Calculated properties

Task: estimate the r2SCAN+D3(BJ) result for HfS3 [P21/m] (+4.5% uniaxial strain along [010]).
Answer: volume 20.8 Å³/atom